{"formula": "gallium nitride", "sg": "P6₃mc, #186", "case": "interstitial Na atom at an edge-type threading dislocation (a-type), Burgers vector 1/3⟨11-20⟩, line along [0001], glide plane (1-100), core structure: 8 ring, one defect per 10.4 Å of line", "xc": "r²SCAN", "nearest-neighbor distance of Na in bulk, q = +1 [Å]": 2.13, "q_Löwdin(Na), bulk, defect charge +1 [e]": 0.87}
{"formula": "cadmium telluride", "sg": "F-43m, #216", "case": "Na_Cd at the Te core of the 30° Shockley partial dislocation, 1/6⟨112⟩ Burgers vector, ⟨110⟩ line direction, (111) glide plane, lowest-energy core among those tried, defects 18.5 Å apart along the line", "xc": "r²SCAN", "nearest-neighbor distance of Na at the dislocation core, charge state +1 [Å]": 2.98, "Löwdin charge on Na at the dislocation core in charge state +1 [e]": 0.62, "separation between the most favourable binding site and the centre of the dislocation core in charge state +1 [Å]": 4.1, "excess Voronoi volume, in the undecorated dislocation core, of the lowest-energy site for defect charge +1 [%]": -0.9}